First-principles data

With PBEsol, we obtain for a Nb atom occupying a U lattice site in K2UO4 (space group Cmmm, #65) (doped with 25% niobium) a lattice parameter a of 7.922 Å, a lattice parameter b of 10.60 Å, a lattice constant c of 3.416 Å, an average bond length at the dopant site (6 nearest neighbors) of 2.009 Å and a ΔV_atom/V_atom of -2.281 %.
Calculations on the (110) face of K2Li2SnTe4 (space group Fmm2, #42) (8.6 Å thick film) with HSE06 yield a computed energy gap of 2.24 eV.
With HSE06, we obtain for the (001) face of YScInN3 (space group P4/nmm, #129) (13.9 Å thick film) an E_vac − E_CBM of 2.18 eV.
Calculations on Li3CuCl4 (space group R3m) with PBEsol yield a volume of 19.6 Å3/atom.
With r2SCAN+D3(BJ), we obtain for an In atom occupying a Cu lattice site (site 1 of 2) in Cu2ZnSnO4 (space group Pmm2, #25) (site fraction 1/8) a ΔE_sub of -1.53 eV.
Calculations on Ag4TiTe4 (space group I-42m, #121) with PET-OMat-S (machine-learned potential) yield a heat of formation of -0.29 eV per atom.
With HSE12s, we obtain for the (10-10) face of CsKNaP (space group P-3m1, #164) (9.0 Å thick film) an E_vac − E_CBM of 1.52 eV.
With PBEsol, we obtain for the (010) face of Ti2Ta2Zn (space group Fmmm, #69) (6.5 Å thick film) a surface energy of 2.07 J/m².
Calculations on ordered GaSb0.5As0.5 (space group Cm, #8) with rev-vdW-DF2 yield a computed energy gap of 0.00 eV. Experimentally, GaSb0.5As0.5 (alloy, F-43m) has a band gap of 0.81 eV.
Calculations on an Ir atom occupying a Co lattice site in NbCoAl5 (space group P4/mmm, #123) (site fraction 1/4) with HSE06 yield a ΔE_sub of -1.59 eV.
With SG4, we obtain for AgCu4Zn5 (space group P4/mmm, #123) (remark: doubtful: it includes the strain energy of another functional's geometry) a heat of formation of -0.10 eV per atom.
Calculations on the (10-10) face of SrNi3Ge2 (space group P63/mmc, #194) (10.4 Å thick film) with HISS yield a computed energy gap of 0.00 eV.
Calculations on Ta2W4PS9Se2 (space group P1) (far pair) with OFR2 (remark: doubtful: it includes the strain energy of another functional's geometry) yield a pair interaction energy E_int (negative values indicate attraction) of -0.007 eV.
Calculations on the (100) surface of CsSbF4 (space group C2) (11.3 Å film) with HSE03 yield an E_vac − E_CBM of 1.97 eV.
With rev-vdW-DF2, we obtain for a 2D sheet of SiAsS (space group P-1, #2) (2 monolayers) an ionization potential of 5.64 eV.
Calculations on a neutral Cl-on-Br antisite in a sheet of ZrBrCl (36-atom cell) with SCAN+rVV10 (remark: doubtful) yield an E_vac − E_CBM of 3.01 eV.
Calculations on a thin film exposing the (100) face of CaZn2GaAl (~10 Å thick ({100} of the parent tetragonal lattice)) with LDA yield a workfunction of 3.77 eV.
With PBEsol, we obtain for an Au atom occupying a Cu lattice site (site 2 of 3) in Ca2MgCu4Ga3 (space group C222, #21) (site fraction 1/12) a ΔE_sub of -0.61 eV.
Calculations on the (100) face of CdHgZnS3 (space group P21, #4) (12.0 Å thick film) with BEEF-vdW yield an ionization potential of 6.13 eV.
With PBEsol, we obtain for O substituting for N in ScHfN2 (space group P63/mmc) (1 in 16) a density of states N(E) averaged over approximately E_F ± 0.4 eV of 0.280 states/eV per atom.
With optPBE-vdW, we obtain for the (110) face of Ba2Sr6Ca (space group C2/m, #12) (10.8 Å thick film) a workfunction of 2.56 eV.
With PBEsol, we obtain for Au substituting for Pt (site 3 of 4) in MnFe4Pt4Ni (space group P4mm) (12.5% Au) (remark: not the ground state) a density of states N(E) averaged over approximately E_F ± 0.4 eV of 0.824 states/eV per atom, a spin polarization near the Fermi level of -33.99 %, a net spin magnetic moment per cell of 33.48 μB and a highest spin moment of any atom of 3.376 μB.
With HSE06, we obtain for the (010) surface of Al5P3As2 (space group Cm) (5.9 Å film) a computed energy gap of 1.02 eV.
With LDA, we obtain for NbCoPtAl (space group F222, #22) a total magnetic moment per atom of 0.24 μB per atom.